SOGGA11 gives Zr6MnSn2 (P-62m) a formation energy from the elements of -0.5 eV/atom. r2SCAN gives rhombohedral SrGe2Sb2 (R-3m, rhombohedral) a formation energy from the elements of -0.3 eV/atom. r2SCAN+D3(BJ) predicts that C22H12S4 (P-1) has a formation energy from the elements of 0.0 eV/atom. LDA predicts that tetragonal ordered SnS0.5Se0.5 (P4/mmm, tetragonal) has a formation energy from the elements of -0.4 eV/atom. r2SCAN gives monoclinic IrPt2Ge4 (C2/m, monoclinic) a formation energy from the elements of -0.4 eV/atom. PBEsol predicts that orthorhombic Nb2PtSi2 (Immm, orthorhombic) has a formation energy from the elements of -0.8 eV/atom. PBEsol gives tetragonal BaVO2H (P4/mmm, tetragonal) a formation energy from the elements of -2.0 eV/atom. rev-vdW-DF2 predicts that trigonal Sb2Ga2SSe5 (P-3m1, trigonal) has a formation energy from the elements of -0.4 eV/atom. LDA predicts that orthorhombic Sc3BiTe2 (Immm, orthorhombic) (remark: doubtful: it includes the strain energy of another functional's geometry) has a formation energy from the elements of -1.1 eV/atom. r2SCAN gives rhombohedral Mg2SrUO6 (R-3, rhombohedral) a formation energy from the elements of -3.1 eV/atom. SevenNet-l3i5 (machine-learned potential) gives tetragonal Ca2MgGeN (P4/mmm, tetragonal) a formation energy from the elements of -0.7 eV/atom. PBEsol gives cubic Cu7Sb (Fm-3m, cubic) a formation energy from the elements of 0.1 eV/atom. MACE-MPA-0 (machine-learned potential) predicts that hexagonal CaAuP (P6_3/mmc, hexagonal) has a formation energy from the elements of -0.9 eV/atom. r2SCAN predicts that orthorhombic YLuPt2In4 (Amm2, orthorhombic) has a formation energy from the elements of -0.9 eV/atom. MACE-MPA-0 (machine-learned potential) predicts that cubic V6RhPd (Pm-3, cubic) has a formation energy from the elements of -0.2 eV/atom. r2SCAN gives cubic Ir2CdGa (Fm-3m, cubic) a formation energy from the elements of -0.1 eV/atom. N12 gives monoclinic BaSrTl4Te4 (P2/m, monoclinic) (remark: doubtful: it includes the strain energy of another functional's geometry) a formation energy from the elements of -0.7 eV/atom. MACE-MPA-0 (machine-learned potential) gives rhombohedral KYbO2 (R-3m, rhombohedral) a formation energy from the elements of -2.1 eV/atom. HSE06+D3(BJ) gives orthorhombic Mo2TiVSe8 (Pmm2, orthorhombic) a formation energy from the elements of -0.8 eV/atom. MACE-MPA-0 (machine-learned potential) predicts that orthorhombic Cd2SnGeAs4 (Ama2, orthorhombic) has a formation energy from the elements of -0.1 eV/atom. PBEsol gives rhombohedral IrAlF6 (R-3, rhombohedral) a formation energy from the elements of -2.4 eV/atom. SevenNet-0 (machine-learned potential) predicts that orthorhombic BaLaAlO4 (Imma, orthorhombic) has a formation energy from the elements of -2.8 eV/atom. HSE06 gives orthorhombic La2Ag3Ni (Pmm2, orthorhombic) a formation energy from the elements of -0.2 eV/atom. MS-PBEl gives orthorhombic TaCo3Si5 (Imm2, orthorhombic) (remark: doubtful: it includes the strain energy of another functional's geometry) a formation energy from the elements of -0.4 eV/atom.